Crystal & Symmetry & System & Functional & Remark & Result \\
\hline
B1 LiCl & - & neutral V_Cl, 54-atom simulation cell & GGA-PBEsol & - & total spin moment m_s of the cell 1.005 Bohr magnetons; maximum site-projected spin moment 0.018 Bohr magnetons \\
cubic CsO4Cl & - & neutral V_Cs, 24-atom simulation cell & GGA-PBE & - & total spin moment m_s of the cell 1 Bohr magnetons; maximum site-projected spin moment 0.057 Bohr magnetons \\
ordered Na0.5Li0.5NbO3 & R3 & Zn_Li, 1 in every 4 substituted & GGA-PBEsol & doubtful & total spin moment m_s of the cell 0.220 Bohr magnetons; maximum site-projected spin moment 0.045 Bohr magnetons \\
3C-AlN & - & Zn_Al, Zn doping level: 3.7% & GGA-PBE & - & total spin moment m_s of the cell 0.999 Bohr magnetons; maximum site-projected spin moment 0.113 Bohr magnetons \\
InGa3Al2N6 & P-4m2 & Zn substituting for In, 1 in 4 & GGA-PBEsol & doubtful & total spin moment m_s of the cell 0.336 Bohr magnetons; maximum site-projected spin moment 0.063 Bohr magnetons \\
β-Si3N4 & - & Sb_Si, 1 in every 12 substituted & PW91 & doubtful & total spin moment m_s of the cell 0.498 Bohr magnetons; maximum site-projected spin moment 0.107 Bohr magnetons \\
AuBr & P4_2/ncm & Zn_Au, 1 in every 16 substituted & DFT-LDA & doubtful & total spin moment m_s of the cell 0.001 Bohr magnetons; maximum site-projected spin moment 0.000 Bohr magnetons \\
RhAlO3 & P6_3/mmc & N_O (4-fold site), N doping level: 16.7% & GGA-PBE & doubtful: the moment doesn't fit the electron count, so bands are partly filled on this k-mesh & total spin moment m_s of the cell 0.820 Bohr magnetons; maximum site-projected spin moment 0.485 Bohr magnetons \\
ordered W0.5Mo0.5SSe & Cm & neutral S_W, 36-atom simulation cell & PBE+D3(BJ) & doubtful: the moment doesn't fit the electron count, so bands are partly filled on this k-mesh & total spin moment m_s of the cell 0.661 Bohr magnetons; maximum site-projected spin moment 0.076 Bohr magnetons \\
InGaS2 & - & Cd substituting for Ga in a sheet, 1 in 9 & GGA-PBEsol & - & total spin moment m_s of the cell 1 Bohr magnetons; maximum site-projected spin moment 0.075 Bohr magnetons \\
HfWTi2O8 & Pmm2 & V substituting for Ti (site 1 of 2), 1 in 4 & HSE & - & total spin moment m_s of the cell 5 Bohr magnetons; maximum site-projected spin moment 1.333 Bohr magnetons \\
Ta2O5 & Pmmn & Hf_Ta, Hf doping level: 12.5% & GGA-PBEsol & doubtful: the moment doesn't fit the electron count, so bands are partly filled on this k-mesh & total spin moment m_s of the cell 0.746 Bohr magnetons; maximum site-projected spin moment 0.120 Bohr magnetons \\
Cd2Zn2S3Se & P3m1 & Li substituting for Cd (next to 1 S and 3 Se), 1 in 8 & BLYP & doubtful: the moment doesn't fit the electron count, so bands are partly filled on this k-mesh & total spin moment m_s of the cell 0.560 Bohr magnetons; maximum site-projected spin moment 0.077 Bohr magnetons \\
Li2PdO2 & Immm & F_O, 1 in every 18 substituted & GGA-PBE & - & total spin moment m_s of the cell 1 Bohr magnetons; maximum site-projected spin moment 0.245 Bohr magnetons \\
spinel CdCr2S4 & - & Co_Cr, Co doping level: 12.5% & DFT-LDA & - & total spin moment m_s of the cell 21 Bohr magnetons; maximum site-projected spin moment 3.168 Bohr magnetons \\
BiInO3 & R32 & neutral V_In, 30-atom simulation cell & GGA-PBEsol & doubtful & total spin moment m_s of the cell 0.125 Bohr magnetons; maximum site-projected spin moment 0.021 Bohr magnetons \\
Ba2LaNbO6 & C2/m & neutral Nb_La, 40-atom simulation cell & r2SCAN+D3(BJ)-ATM & doubtful: the moment doesn't fit the electron count, so bands are partly filled on this k-mesh & total spin moment m_s of the cell 0.889 Bohr magnetons; maximum site-projected spin moment 0.371 Bohr magnetons \\
fluoroperovskite CsCaF3 & - & neutral V_Cs, 35-atom simulation cell & GGA-PBEsol & - & total spin moment m_s of the cell 1 Bohr magnetons; maximum site-projected spin moment 0.050 Bohr magnetons \\
PdPt3S3Te & Pm & Fe substituting for Pt (next to 2 S and 2 Te), 16.7% Fe & r²SCAN & doubtful: the moment doesn't fit the electron count, so bands are partly filled on this k-mesh & total spin moment m_s of the cell 3.878 Bohr magnetons; maximum site-projected spin moment 3.032 Bohr magnetons \\
ordered W0.25Mo0.75S2 & Pmm2 & Sc_Mo (site 2 of 3), 1 in every 6 substituted & HSE & doubtful: the moment doesn't fit the electron count, so bands are partly filled on this k-mesh & total spin moment m_s of the cell 2.5 Bohr magnetons; maximum site-projected spin moment 0.570 Bohr magnetons \\
TiSiO4 & C2 & N_O (site 1 of 2), +0.5% (110) biaxial strain ({100} of the parent cubic lattice), 6.25% N-doped & GGA-PBE & - & total spin moment m_s of the cell 1 Bohr magnetons; maximum site-projected spin moment 0.528 Bohr magnetons \\
ordered Hg0.5Zn0.5Se0.5Te0.5 & R3m & neutral Se_Hg, 28-atom simulation cell & DFT-LDA & - & total spin moment m_s of the cell 0.000 Bohr magnetons; maximum site-projected spin moment 0.000 Bohr magnetons \\
GeHf2O6 & C222 & N_O (next to 2 Hf), N doping level: 4.17% & GGA-PBE & - & total spin moment m_s of the cell 1.004 Bohr magnetons; maximum site-projected spin moment 0.526 Bohr magnetons \\
ZrPCl & P3m1 & neutral V_Cl, 27-atom simulation cell, +0.8% equibiaxial strain parallel to (0001) & DFT-LDA & doubtful & total spin moment m_s of the cell 0.000 Bohr magnetons; maximum site-projected spin moment 0.000 Bohr magnetons \\
perovskite KNiF3 & - & Ba_K, 1 in every 6 substituted & GGA-PBEsol & doubtful & total spin moment m_s of the cell 0.000 Bohr magnetons; maximum site-projected spin moment 1.449 Bohr magnetons \\
brownmillerite-type Sr2In2O5 & - & P_O (site 3 of 3), P doping level: 5% & PBEsol+D3(BJ) & - & total spin moment m_s of the cell 1 Bohr magnetons; maximum site-projected spin moment 0.461 Bohr magnetons \\
ordered InP0.5Sb0.5 & P3m1 & neutral P_In (next to 1 P and 3 Sb), 36-atom simulation cell & vdW-DF-cx & doubtful & total spin moment m_s of the cell 0.245 Bohr magnetons; maximum site-projected spin moment 0.055 Bohr magnetons \\
alpha-CdSO4 & - & In_Cd, 1 in every 4 substituted & AM05+U & doubtful & total spin moment m_s of the cell 0.331 Bohr magnetons; maximum site-projected spin moment 0.150 Bohr magnetons \\
scheelite-type KO4I & - & Se_I, 1 in every 4 substituted & optB88-vdW & - & total spin moment m_s of the cell 1 Bohr magnetons; maximum site-projected spin moment 0.234 Bohr magnetons \\
2H-MoS2 & P6_3/mmc & Fe_Mo, 1 in every 8 substituted & r²SCAN & - & total spin moment m_s of the cell 2 Bohr magnetons; maximum site-projected spin moment 2.445 Bohr magnetons \\
InGa5P5As & P3m1 & Ti_Ga (site 4 of 5), Ti doping level: 20% & r²SCAN & - & total spin moment m_s of the cell 1 Bohr magnetons; maximum site-projected spin moment 0.703 Bohr magnetons \\
WMoSe4 & P-1 & Bi substituting for Mo, 1 in 4 & HSE & doubtful & total spin moment m_s of the cell 1 Bohr magnetons \\